Calculated properties

- polar orthorhombic Hf0.25Zr0.75O2 (space group 29) with a cation-site Ti fraction of 6.25%, zero stress, one Zr23Hf7Ti2O64 special quasirandom structure (SQS): PBEsol (remark: not checked against measurements) Hill bulk modulus, BH 191 GPa, shear modulus (Voigt–Reuss–Hill average) 101 GPa
- ZrO2 (polar orthorhombic, Pca2_1) with Sr on 3.12% of cation sites and O-site vacancies of which 1.56% of O sites are compensating and 3.12% uncompensated, zero stress, one Zr31SrO61 special quasirandom structure (SQS): HSE06 (remark: not checked against measurements) Hill bulk modulus, BH 195 GPa, shear modulus (Voigt–Reuss–Hill average) 96 GPa
- Ge,Ce-codoped polar orthorhombic ZrO2 (Pca2₁) with 6.25% Ge and 6.25% Ce on the cation sites, zero stress, one Zr28Ge2Ce2O64 special quasirandom structure (SQS): PBEsol (remark: not checked against measurements; uncertain, as one strain is very soft) Hill bulk modulus, BH 186 GPa, shear modulus (Voigt–Reuss–Hill average) 78 GPa
- polar Pca2₁ phase of ZrO2 with 6.25 cat.% Al and H on 3.12% of anion sites, zero stress, one Zr30Al2O62H2 special quasirandom structure (SQS): PBEsol (remark: not checked against measurements) Hill bulk modulus, BH 195 GPa, shear modulus (Voigt–Reuss–Hill average) 94 GPa
- Hf0.75Zr0.25O2:Mg (3.12 cat%) in the monoclinic P21/c phase with compensating V_O on 1.56% of sites, zero stress, one Hf23Zr8MgO63 special quasirandom structure (SQS): r²SCAN+rVV10 (remark: not checked against measurements) Hill bulk modulus, BH 196 GPa, shear modulus (Voigt–Reuss–Hill average) 98 GPa
- monoclinic HfO2 (P21/c) alloyed with Ga and V at 9.38% and 9.38% of the metal sites, respectively, zero stress, one Hf26Ga3V3O64 special quasirandom structure (SQS): r²SCAN+rVV10 (remark: not checked against measurements) Hill bulk modulus, BH 202 GPa, shear modulus (Voigt–Reuss–Hill average) 85 GPa
- polar Pca2₁ phase of ZrO2 with 6.25 cat.% V and N on 3.12% of anion sites, zero stress, one Zr30V2O62N2 special quasirandom structure (SQS): r²SCAN+rVV10 (remark: not checked against measurements) Hill bulk modulus, BH 189 GPa, shear modulus (Voigt–Reuss–Hill average) 98 GPa
- Ba,Mo-codoped polar orthorhombic HfO2 (Pca2₁) with 3.12% Ba and 3.12% Mo on the cation sites, zero stress, one Hf30BaMoO64 special quasirandom structure (SQS): PBEsol (remark: not checked against measurements; uncertain, as one strain is very soft) Hill bulk modulus, BH 192 GPa, shear modulus (Voigt–Reuss–Hill average) 100 GPa